PET-OMAD-S+D3(BJ) (machine-learned potential) predicts that CsBr in No. 194 has a volume per atom of 43.1 Å³/atom.
DFT-r2SCAN predicts that ScAl2GaO6 in R3 has a computed max. energy gap near EF of 5.489 eV and a computed occupied-unoccupied gap of 5.489 eV.
DFT-HSE06 predicts that a (001) slab of Sc2S3 in No. 70 (slab thickness = 21.8 Å) has an EA of 3.93 eV.
DFT-r2SCAN predicts that Ti-site vanadium in Ti2In3 in No. 83 (substituted fraction x = 1/12) has a density of states N(E) averaged over approximately EF ± 0.4 eV of 0.600 states/eV per atom, a spin polarisation of the electronic states near the Fermi level of 3.18 %, a total spin moment per cell of 0.337 μ_B and a largest atomic spin magnetic moment of 2.232 μ_B.
PET-MAD-S 1.6 (machine-learned potential) gives Rh3Pt7 in C2/m a polycrystalline shear modulus in the Voigt-Reuss-Hill approximation of 69.85 GPa, a polycrystalline Young's modulus (Hill) of 189.9 GPa, a polycrystalline Poisson's ratio ν (Hill average) of 0.359, a polycrystalline longitudinal sound velocity of 4.124 km/s, a transverse elastic wave velocity in the polycrystal of 1.934 km/s and a θD from the mean sound velocity of 263.5 K.
LDA (VWN) gives FePd2Cu in No. 139 a net magnetic moment μ of 0.94 μB/atom.
DFT-r2SCAN predicts that a (100) slab of HgZnSeTe in No. 31 (slab thickness = 8.5 Å) has an EA of 4.03 eV.
vdW-DF-cx gives Ti-site vanadium in ZnTiN2 in No. 33 (substituted fraction x = 1/8) a total spin moment per cell of 1 μ_B and a largest atomic spin magnetic moment of 0.769 μ_B.
DFT-HSE06 gives PdCuZnAl in No. 99 a density of states N(E) averaged over approximately EF ± 0.2 eV of 0.227 states/eV per atom and an average band velocity magnitude at EF of 12.11 10⁵ m/s.
DFT-HSE06 predicts that the (100) surface of Cs2GeCl5Br in I4mm (11.0 Å film) has a computed lowest direct band-gap energy E_dir of 3.324 eV.
DFT-HSE06 predicts that a (001) slab of scheelite-type CsTcO4 (slab thickness = 3.5 Å) (remark: doubtful) has an ionization energy of 8.52 eV.
DFT-HSE06 gives ScZrAl in I4mm (remark: doubtful: it includes the strain energy of another functional's geometry) a ΔHf of -0.35 eV/atom.